Crystal  Symmetry  System  Method  Work function [eV]
Pd-Cu-Cd compound Pd15Cu4Cd  P4/mmm  (113)-oriented surface  r²SCAN  4.86
ZrAsS  Immm  (011) surface  r2SCAN+rVV10  5.02
tantalum aluminum carbide (Ta2Al4C5)  R-3m  (0001)-oriented surface  r²SCAN  3.67
Y-Fe-Ga compound YFe6Ga6  Immm  (011)-oriented surface  r²SCAN  4.23